WC gives trigonal TiSi<sub>2</sub>C<sub>3</sub> (No. 156) (remark: doubtful) a reciprocal of the direction-averaged inverse hole effective mass of 0.740 m_e. r²SCAN predicts that Sr2BaCaMg2P2As2 (Cm) has a reciprocal of the direction-averaged inverse hole effective mass of 0.582 m_e, a frequency of the highest optical mode at Γ in the computed cell of 331.9 cm-1 and a mixing energy relative to SrCaMgPAs and SrBaMgPAs in the Cmc21 structure of 16.09 meV/atom. PBEsol gives monoclinic InAl<sub>4</sub>As<sub>2</sub>Sb<sub>3</sub> (No. 8) (remark: doubtful) a reciprocal of the direction-averaged inverse hole effective mass of 0.159 m_e. PBEsol predicts that monoclinic InGaAlAs<sub>3</sub> (No. 8) has a reciprocal of the direction-averaged inverse hole effective mass of 0.095 m_e, a shear modulus (VRH average) of 35.55 GPa, an E<sub>VRH</sub> of 90.26 GPa, a Poisson's ratio (Voigt–Reuss–Hill average) of 0.270 and an empirical Vickers hardness estimate of 5.368 GPa. r²SCAN predicts that trigonal CaZn<sub>2</sub>As<sub>2</sub> (No. 164) (biaxially strained by -2% in the (0001) plane) has a reciprocal of the direction-averaged inverse hole effective mass of 0.187 m_e. PBEsol gives monoclinic ScInAl<sub>2</sub>N<sub>4</sub> (No. 10) a reciprocal of the direction-averaged inverse hole effective mass of 0.550 m_e, a shear modulus (VRH average) of 146.4 GPa, an E<sub>VRH</sub> of 360.5 GPa, a Poisson's ratio (Voigt–Reuss–Hill average) of 0.231 and a polycrystalline P-wave velocity of 8.671 km s⁻¹. PBEsol predicts that rhombohedral Ca<sub>2</sub>PI (No. 160) has a reciprocal of the direction-averaged inverse hole effective mass of 1.006 m_e, a shear modulus (VRH average) of 14.87 GPa, an E<sub>VRH</sub> of 39.04 GPa, a single-crystal elastic constant C11 of 71.12 GPa and a single-crystal elastic constant C12 of 22.20 GPa. r²SCAN+D3(BJ)-ATM predicts that monoclinic Ca<sub>4</sub>PBiCl<sub>2</sub> (No. 10) has a reciprocal of the direction-averaged inverse hole effective mass of 0.441 m_e and a frequency of the highest optical mode at Γ in the computed cell of 266.4 cm-1. r²SCAN gives orthorhombic InGa<sub>3</sub>Al<sub>2</sub>N<sub>6</sub> (No. 25) a reciprocal of the direction-averaged inverse hole effective mass of 0.659 m_e, a shear modulus (VRH average) of 105.2 GPa, an E<sub>VRH</sub> of 266.1 GPa, a Poisson's ratio (Voigt–Reuss–Hill average) of 0.265 and an empirical Vickers hardness estimate of 15.88 GPa. r²SCAN gives hexagonal RbBrF<sub>2</sub> (No. 194) a reciprocal of the direction-averaged inverse hole effective mass of 2.864 m_e. vdW-DF-C09 gives rhombohedral InSbO<sub>3</sub> (No. 160) a reciprocal of the direction-averaged inverse hole effective mass of 1.868 m_e. HLE16 gives hexagonal YSeF (No. 187) a reciprocal of the direction-averaged inverse hole effective mass of 0.704 m_e. r²SCAN predicts that tetragonal Sr<sub>4</sub>PbSe<sub>5</sub> (No. 87) has a reciprocal of the direction-averaged inverse hole effective mass of 0.408 m_e. r²SCAN+D3(BJ) gives tetragonal RbNa<sub>2</sub>TaSe<sub>4</sub> (No. 121) a reciprocal of the direction-averaged inverse hole effective mass of 1.071 m_e. vdW-DF3-opt2 predicts that monoclinic NaLiZnPbSe<sub>4</sub> (No. 7) has a reciprocal of the direction-averaged inverse hole effective mass of 0.405 m_e. r²SCAN+rVV10 predicts that monoclinic BaOCl (No. 12) has a reciprocal of the direction-averaged inverse hole effective mass of 6.263 m_e. vdW-DF-cx gives KRbNa2Cd2Te4 (C222) a reciprocal of the direction-averaged inverse hole effective mass of 0.292 m_e, a shear modulus (VRH average) of 9.35 GPa, an E<sub>VRH</sub> of 24.25 GPa, a frequency of the highest optical mode at Γ in the computed cell of 223.9 cm-1, a Poisson's ratio (Voigt–Reuss–Hill average) of 0.297 and a polycrystalline P-wave velocity of 2.689 km s⁻¹. PBEsol gives orthorhombic Y<sub>2</sub>Si<sub>2</sub>CN<sub>6</sub> (No. 71) (remark: doubtful) a reciprocal of the direction-averaged inverse hole effective mass of 0.701 m_e. r²SCAN gives Cs2Rb3KAt6 (Cm) a reciprocal of the direction-averaged inverse hole effective mass of 1.053 m_e and a mixing energy relative to CsK<sub>2</sub>At<sub>3</sub> and CsRb<sub>2</sub>At<sub>3</sub> in the P-3m1 structure of 0.935 meV/atom. r²SCAN gives orthorhombic YTaN<sub>2</sub>O (No. 26) a reciprocal of the direction-averaged inverse hole effective mass of 0.717 m_e. r²SCAN+D4 gives trigonal RaGaO<sub>6</sub>I (No. 149) a reciprocal of the direction-averaged inverse hole effective mass of 2.104 m_e. r²SCAN+D3(BJ)-ATM gives SrZrBi2O8 (C2/m) a reciprocal of the direction-averaged inverse hole effective mass of 2.522 m_e. LAK gives trigonal GaBNP (No. 156) (-3.6% equibiaxial strain in (0001), other strain components zero) a reciprocal of the direction-averaged inverse hole effective mass of 0.406 m_e, an E<sub>strain</sub> of 46.20 meV/atom and a mean in-plane stress (negative in compression) of -18.30 GPa. r²SCAN+D3(BJ) gives trigonal Mg<sub>2</sub>Ga<sub>2</sub>Se<sub>3</sub>Te<sub>2</sub> (No. 164) a reciprocal of the direction-averaged inverse hole effective mass of 0.457 m_e.